| formula | symmetry | case | functional | remark | result | measured |
|---|---|---|---|---|---|---|
| BaSiP2O8 | C2/m | -1% uniaxial strain along [010] | PET-OMAD-S+D3(BJ) (machine-learned potential) | - | volume 12.2 Å³ per atom | - |
| Au2CuY | P4/mmm | - | TM | - | volume 18.5 Å³ per atom | - |
| ZnLi2 | Cmcm | - | OFR2 | - | calculated bandgap energy 0.00 eV | - |
| Ga2ZrLuLa | I-4m2 | - | PBEsol | - | lowest zone-center optical phonon frequency (negative if imaginary) 82.71 cm⁻¹ | - |
| ZnSe | P3m1 | +3% biaxial strain in the (0001) plane | PBEsol | doubtful | low-frequency dielectric constant 10.9 | unstrained ZnSe (zincblende, F-43m): static permittivity 9.2 |
| ordered Sn0.0625Ge0.75Si0.1875 | P3m1 | - | PET-MAD-S 1.6 (machine-learned potential) | - | lowest zone-center optical phonon frequency (negative if imaginary) 29.39 cm⁻¹ | - |
| Ta2WMo | Fm-3m | - | PBEsol | - | mean density of states in a window of roughly ±0.2 eV centred on EF 0.675 states/eV per atom; avg. Fermi velocity vF 7.149 10⁵ m/s | - |
| SiC | Imm2 | 8 GPa | HSE06 | - | calculated bandgap energy 0.98 eV | SiC (4H, P63mc) at ambient pressure: band gap 3.2 eV (300 K) |